NH2 adsorbate on Ir(111) predosed with 1.9 hfac per square nanometre, 1.61 nm² cell, hfac: hexafluoroacetylacetonate by RPBE//rev-vdW-DF2 (remark: the same calculation in rev-vdW-DF2 missed its lab check on clean surfaces; the layer rearranges into a higher form than its reference, and a lower one may exist) => formation energy (against NH3(g) and H2(g)) 0.41 eV
gaseous SiF3(OCH2CF3), name: trifluoro(2,2,2-trifluoroethoxy)silane by binary-encounter-Bethe (BEB) theory on Hartree-Fock orbitals with an ωB97M-V threshold (remark: this method missed its lab check) => peak total electron-impact ionization cross section 11.8 Å²
cubic CoSi in P2_13, cubic, B20 structure by DFT (r2SCAN) => Bader charge of Co (on the site beside 7 Si and 6 Co) -0.56 e, Bader charge of Si (on the site beside 7 Co and 6 Si) 0.56 e
the gas-phase protolysis TiF4 + HBr → TiBrF3 + HF by ωB97X-D3(BJ) => activation entropy at 298 K and 1 bar (from separated reactants, singlet path) -129.5 J/(mol K), zero-point contribution to the activation enthalpy (from separated reactants, singlet path) 0.4 kJ/mol
AlN, pair made of a nitrogen self-interstitial and aluminum-site hafnium, charge +1, spin 1/2, about C1 symmetry, nucleus: Al with 4 N at 1.86 to 1.93 Å, 2.35 Å from the atom with the most spin by r²SCAN on HSE06 geometries => quadrupole coupling eQVzz/h of ²⁷Al 12.2 MHz, net spin on the atom (in its Voronoi cell) 0.018 electrons
interstitial O near the interface of amorphous Al2O3 on amorphous In3GaZn2O8, 2.7 Å into the amorphous In3GaZn2O8 from interface 1, bonded to 1 In + 1 O + 1 Zn at charge +1, bonded to 2 Ga + 1 In at charge -2 by DFT (r2SCAN) (remark: one site in one model; the defect moves or rebonds away from this site; not converged with the cell's size; its depth differs with its charge; the same calculation in HSE06 missed its lab check) => effective correlation energy U (charge 0) 0.54 eV
O_i near the SiO2/Si-strained Si0.5Ge0.5(001) interface, 0.9 Å into the Si0.5Ge0.5 from interface 2, bonded to 1 Ge + 1 Si at charge 0, bonded to 2 Si at charge -2 by HISS (remark: one site in one model; shallow levels aren't counted) => stable charge across the gap of Si0.5Ge0.5 0.00 e
gas-phase dissociative electron attachment e⁻ + Si(OH)2(OEt)2 → Si(OH)2(OEt)⁻ + OEt by CCSD(T)//ωB97X-D3(BJ) (remark: not checked against measurements; a structure keeps a stray imaginary mode) => thermochemical threshold energy at 0 K 4.00 eV
initially bare rutile GeO2(110) surface at HCl coverage of 1.9 nm⁻², 1.07 nm² cell by r²SCAN+rVV10 (remark: sensitive to the slab's thickness) => mean Bader charge before the modification (surface O bonded to 1 H of the added atoms) -1.23 e, mean Bader charge after the modification (surface O bonded to 1 H of the added atoms) -1.25 e, mean length of the intact back bonds to Ge before the modification (surface O bonded to 1 H of the added atoms) 1.787 Å, mean length of the intact back bonds to Ge after the modification (surface O bonded to 1 H of the added atoms) 1.922 Å
Mg monomer at a close-packed step on Ag(100) by transition-state theory on r²SCAN+rVV10 (remark: this method missed its lab check on barriers; the prefactor is assumed, and may be tenfold off) => rate per path of descending the step by exchange (25 °C) 1.2e+06 s⁻¹, rate per path of descending the step by exchange (100 °C) 2.5e+07 s⁻¹, rate per path of descending the step by exchange (250 °C) 8.1e+08 s⁻¹, rate per path of descending the step by exchange (400 °C) 5.6e+09 s⁻¹
the reaction CH3CH(CH3)OH* → CH3CH(CH2)OH* + H* on Rh(111) precovered with 3.0 CH2CHCH2 per nm², 1.01 nm² cell by optB88-vdW//rev-vdW-DF2 (remark: the same calculation in rev-vdW-DF2 missed its lab check on clean surfaces' barriers) => activation barrier from the adsorbed reactant 0.98 eV
amorphous InGaO_x (In/Ga = 1/5), Ga atom (bonded to 4 O; 3.47 Å from the defect) at an O vacancy holding one H (charge -1; as H on metal; the missing O was bonded to 3 Ga; nearest metals Ga at 1.4 Å, Ga at 1.9 Å, Ga at 2.0 Å, Ga at 3.2 Å and Ga at 3.5 Å) by DFT (r2SCAN) (remark: not checked against measurements; a learned potential made the glass; metals trap two of the electrons, and in HSE06 such forms are almost never as stable as charge +1; without the cell's charged background, about 0.2 eV higher per unit of positive charge; with the core hole its sign may differ) => initial-state Ga 1s binding-energy shift (relative to its element's mean in the defect-free film) 0.15 eV, initial-state Ga 1s binding-energy shift (relative to the same atom without the defect) -0.01 eV
mono-Cl-terminated Si(111), one Cl per top-layer Si, etch step (*Si)3SiCl + Br2(g) → (*Si)2SiBrCl + *SiBr (Br2 breaking the Si-Si back bond), 1.15 nm² cell by ωB97M-V//r²SCAN+rVV10 (remark: not checked against measurements) => adsorption energy before reaction (negative if bound) -0.22 eV
a free-standing (111) film of 5 cation layers cut from cubic (fluorite, Fm-3m) CeO2, with 3 HF taken up on each face per 51 Å² cell by LDA on r²SCAN+rVV10 geometries (remark: not checked against measurements) => surface energy (mean of both faces, relative to the crystal and free HF at 0 K) -0.4 J/m², energy relative to the bulk cubic (fluorite, Fm-3m) phase and free HF at 0 K -122.8 meV per cation, energy change from the bare film (per HF taken up, negative if favorable) -1.491 eV
a-SiO2 (4.1 OH/nm²), band of the Si-O stretch of OH bonded to Si (mixed with the motion of the slab's own bonds; bend of OH bonded to Si; 5 modes per cell) at the reacting site before the step O-H* + HfCl4 → O-HfCl3* + HCl, 1.5 nm² cell by DFT (PBEsol) (remark: one small patch, and a learned potential made the glass) => mean length of the stretching bonds 1.628 Å
hydroxylated wurtzite ZnO(10-10), with 3.0 terminal OH, 3.0 bridging OH and 3.0 H2O per nm², surface O atom (bonded to Zn, and to Si of the adsorbate; accepting 2 H bonds from O; 0.1 Å above the adsorbate-free surface's top heavy atom) beside the adsorbed product of the step O-H* + SiH2Cl2 → O-SiH2Cl* + HCl, coverage 0.75 per nm² by r²SCAN ΔSCF on r²SCAN+rVV10 geometries (remark: its lab check passed, but had no case like this; the product may have lower forms) => core-level O 1s binding energy (from the vacuum level of the adsorbate-free surface, calibrated to one measured line) 535.73 eV, core-level O 1s binding-energy shift (relative to the substrate's own line) 0.78 eV, initial-state part of the O 1s shift (relative to the substrate's own line) -0.18 eV, final-state (screening) part of the O 1s shift (relative to the substrate's own line) 0.96 eV
cubic C in Fd-3m, cubic, pair made of a substitutional beryllium dopant and a substitutional aluminum dopant, charge 0, spin 1/2, about Cs symmetry, nucleus: C with 3 C at 1.50 to 1.51 Å and 1 Al at 1.97 Å, with the most spin by PBEsol on HSE06 geometries => isotropic ¹³C hyperfine coupling a 51.1 MHz, axial ¹³C hyperfine coupling b (A∥ = a + 2b) 32.1 MHz, net spin on the atom (in its Voronoi cell) 0.274 electrons
gaseous TeH(NEtMe), name: (ethylmethylamido)hydridotellurium by binary-encounter-Bethe (BEB) theory on G0W0 levels//ωB97X-D3(BJ) (remark: this method missed its lab check) => peak total electron-impact ionization cross section 17.4 Å²
3C-SiC in F-43m, C on Si's site next to C on Si's site, 3C polytype, charge +1, spin 1/2, about Cs symmetry, nucleus: Si with 4 C at 1.88 to 1.92 Å, 4.3 Å from the atom with the most spin by PBEsol on HSE06 geometries (remark: the isotropic part lacks core polarization) => isotropic ²⁹Si hyperfine coupling a -12.3 MHz, axial ²⁹Si hyperfine coupling b (A∥ = a + 2b) -2.08 MHz
amorphous GaZnO_x (Ga/Zn = 1/5), Zn atom (with a share of the trapped electrons; neighbours O at 1.92, 2.06 and 2.15 Å; nearest metal Zn at 2.45 Å; 2.76 Å from the defect) at interstitial H (charge -1; as a hydroxyl; nearest metals Zn at 2.5 Å, Zn at 2.6 Å, Zn at 2.7 Å, Zn at 2.8 Å and Zn at 2.9 Å) by r²SCAN ΔSCF (remark: not checked against measurements; a learned potential made the glass; metals trap two of the electrons, and in HSE06 such forms are almost never as stable as charge +1; includes a lasting rearrangement of the glass; without the cell's charged background, about 0.2 eV higher per unit of positive charge) => core-level Zn 2p binding-energy shift (relative to its element's mean in the defect-free film) 0.22 eV
a shorted capacitor of tetragonal (P4mm) KNbO3 (001) between Ni-ended NiAl(001) electrodes, 16 cation planes thick, ending in NbO2 below and KO above, CsCl-type NiAl strained to fit the film, abrupt single-domain model, polarized toward the top interface by r²SCAN+rVV10 (remark: not checked against measurements; carriers spilled into the film in r2SCAN+rVV10, so barriers and fields reflect a pinned band edge, not the interface) => out-of-plane polarization in the film's middle as a share of the bulk's 95 %
hydrogenated a-SiC containing 42 atom % H (Si40C44H60 supercell), reaction Si-Si + HBr → Si-Br + H-Si of one molecule with one Si-Si bond, at one 2.39 Å bond picked as typical, with the attacked Si bonded to 1 H, 2 C and 1 Si, and the leaving Si to 2 C and 2 Si at angles of 95°, 115° and 130° to the bond by PBE0-D3(BJ) on r²SCAN+rVV10 geometries (remark: not checked against measurements; the glass is a bond-switching model) => energy of the molecule beside the bond before it reacts (relative to the free gas and the empty glass) 0.35 eV
amorphous gallium zinc oxide (1:1 Ga:Zn) with one O replaced by F, mean over sites, Fermi level at the conduction band minimum, against ½F2 and ½O2 by HISS (remark: a learned potential made the glass; not checked against measurements) => formation energy (charge +1) 0.33 eV
bare β-Si3N4(0001), etch step CF4(g) → CF2 (on 1 N) + 2 F (each on 1 Si), with the surface's Si-N formed (CF4 breaking its C-F bond), 1.50 nm² cell by HSE06-D3(BJ)//r²SCAN+rVV10 (remark: not checked against measurements; the surface is metastable, as it has a lower form) => adsorption energy before reaction (negative if bound) -0.27 eV, reaction energy (from the separated reactants to the product) -4.67 eV